Simulation summary

Calculations on a free pair of neutral chlorine and mercury atoms (lowest state found, referenced to the free atoms) with scalar-relativistic r²SCAN (remark: not checked against measurements) yield an interaction energy (2.2 Å apart) of -1.064 eV.
Calculations on a free pair of neutral helium and tantalum atoms (lowest state found, referenced to the free atoms) with scalar-relativistic ωB97M-V (remark: not checked against measurements; lacks spin-orbit coupling, which matters here) yield an interaction energy (0.6 Å apart) of 140.7 eV, an interaction energy (0.7 Å apart) of 84.05 eV, an interaction energy (0.8 Å apart) of 52.37 eV, an interaction energy (0.9 Å apart) of 33.41 eV, an interaction energy (1 Å apart) of 21.38 eV and an interaction energy (1.1 Å apart) of 13.63 eV.
With scalar-relativistic LDA, we obtain for a free pair of neutral neon and tin atoms (lowest state found, referenced to the free atoms) (remark: not checked against measurements) an interaction energy (0.2 Å apart) of 9110.6 eV, an interaction energy (0.25 Å apart) of 5601.2 eV, an interaction energy (0.3 Å apart) of 3685.5 eV, an interaction energy (0.35 Å apart) of 2567.6 eV, an interaction energy (0.4 Å apart) of 1845.4 eV and an interaction energy (0.45 Å apart) of 1337.6 eV.
With scalar-relativistic PBE0, we obtain for a free pair of neutral chlorine and antimony atoms (lowest state found, referenced to the free atoms) (remark: not checked against measurements) an interaction energy (0.6 Å apart) of 931.5 eV, an interaction energy (0.7 Å apart) of 554.7 eV, an interaction energy (0.8 Å apart) of 340.2 eV, an interaction energy (0.9 Å apart) of 218.4 eV, an interaction energy (1 Å apart) of 145.3 eV and an interaction energy (1.1 Å apart) of 98.35 eV.
With scalar-relativistic MP2, we obtain for a free pair of neutral carbon and antimony atoms (lowest state found, referenced to the free atoms) (remark: not checked against measurements) an interaction energy (1.8 Å apart) of -2.404 eV.
Calculations on a free pair of neutral germanium and cesium atoms (lowest state found, referenced to the free atoms) with scalar-relativistic PBE0 (remark: not checked against measurements) yield an interaction energy (2.2 Å apart) of 1.751 eV, an interaction energy (2.4 Å apart) of 0.436 eV, an interaction energy (2.6 Å apart) of -0.626 eV and an interaction energy (2.8 Å apart) of -1.263 eV.
Calculations on a free pair of neutral carbon and tungsten atoms (lowest state found, referenced to the free atoms) with scalar-relativistic Hartree-Fock (remark: not checked against measurements) yield an interaction energy (0.5 Å apart) of 679.1 eV, an interaction energy (0.6 Å apart) of 379.0 eV and an interaction energy (0.7 Å apart) of 217.8 eV.
With scalar-relativistic r²SCAN, we obtain for a free pair of neutral yttrium and silver atoms (lowest state found, referenced to the free atoms) (remark: not checked against measurements) an interaction energy (1.3 Å apart) of 52.68 eV, an interaction energy (1.4 Å apart) of 34.34 eV, an interaction energy (1.5 Å apart) of 22.40 eV, an interaction energy (1.6 Å apart) of 14.49 eV, an interaction energy (1.8 Å apart) of 5.729 eV and an interaction energy (2 Å apart) of 1.628 eV.
With scalar-relativistic MP2, we obtain for a free pair of neutral beryllium and selenium atoms (lowest state found, referenced to the free atoms) (remark: not checked against measurements) an interaction energy (1.4 Å apart) of 1.721 eV, an interaction energy (1.5 Å apart) of -0.573 eV and an interaction energy (1.6 Å apart) of -1.955 eV.
With scalar-relativistic MP2, we obtain for a free pair of neutral cadmium and xenon atoms (lowest state found, referenced to the free atoms) (remark: not checked against measurements) an interaction energy (1.5 Å apart) of 39.54 eV, an interaction energy (1.6 Å apart) of 27.67 eV, an interaction energy (1.8 Å apart) of 13.97 eV, an interaction energy (2 Å apart) of 7.320 eV, an interaction energy (2.2 Å apart) of 3.976 eV and an interaction energy (2.4 Å apart) of 2.216 eV.
Calculations on a free pair of neutral chlorine and rhenium atoms (lowest state found, referenced to the free atoms) with scalar-relativistic Hartree-Fock (remark: not checked against measurements; lacks spin-orbit coupling, which matters here) yield an interaction energy (1 Å apart) of 137.8 eV, an interaction energy (1.1 Å apart) of 89.59 eV, an interaction energy (1.2 Å apart) of 58.29 eV, an interaction energy (1.3 Å apart) of 38.14 eV, an interaction energy (1.4 Å apart) of 24.47 eV and an interaction energy (1.5 Å apart) of 15.30 eV.
Calculations on a free pair of neutral arsenic and bromine atoms (lowest state found, referenced to the free atoms) with scalar-relativistic Hartree-Fock (remark: not checked against measurements) yield an interaction energy (2 Å apart) of -0.241 eV and an interaction energy (2.2 Å apart) of -1.217 eV.